DFT results

ZrNiSi(1 0 0) [No. 44] (5.9 Å slab) was studied in DFT-PBEsol, where its density of states N(E) averaged over approximately E_F ± 0.2 eV equals 0.799 states/eV per atom. Zr2Co2Al(1 0 0) [No. 127] (10.3 Å slab) was studied in DFT-PBEsol, where its density of states N(E) averaged over approximately E_F ± 0.2 eV equals 0.868 states/eV per atom. Nb2GaN(11-20) [No. 194] (7.8 Å slab) was studied in DFT-PBEsol, where its density of states N(E) averaged over approximately E_F ± 0.2 eV equals 0.663 states/eV per atom. AlCu [No. 11] was studied in HSE12, where its density of states N(E) averaged over approximately E_F ± 0.2 eV equals 0.206 states/eV per atom and its Fermi-surface average of v_F equals 12.26 10⁵ m/s. NiCu4Al5 [No. 123] was studied in DFT (r2SCAN), where its density of states N(E) averaged over approximately E_F ± 0.2 eV equals 0.209 states/eV per atom. Within mBEEF, NiCu2(10-11) [No. 164] (10.2 Å slab) is found to have a density of states N(E) averaged over approximately E_F ± 0.2 eV of 0.644 states/eV per atom. Within DFT (LDA), the (100) surface of LaSnSe [P4/nmm] (8.4 Å film) is found to have a density of states N(E) averaged over approximately E_F ± 0.2 eV of 0.420 states/eV per atom. TiBi4 [No. 124] was studied in DFT (r2SCAN) (remark: doubtful), where its density of states N(E) averaged over approximately E_F ± 0.2 eV equals 0.625 states/eV per atom. Within DFT (r2SCAN), InSn(1 1 0) [No. 141] (8.6 Å slab) (remark: doubtful) is found to have a density of states N(E) averaged over approximately E_F ± 0.2 eV of 0.471 states/eV per atom. The (100) surface of Ti2VSi2 [P4/mbm] (6.4 Å film) was studied in vdW-DF2, where its density of states N(E) averaged over approximately E_F ± 0.2 eV equals 1.149 states/eV per atom, its spin polarisation in the vicinity of the Fermi level equals -1.98 % and its maximum atom-resolved spin moment equals 0.678 μ_B. HfNb2C3(10-10) [No. 164] (5.5 Å slab) was studied in DFT-PBEsol, where its density of states N(E) averaged over approximately E_F ± 0.2 eV equals 0.636 states/eV per atom. Within r2SCAN+rVV10, Ag2Al [No. 129] (remark: doubtful) is found to have a density of states N(E) averaged over approximately E_F ± 0.2 eV of 0.288 states/eV per atom.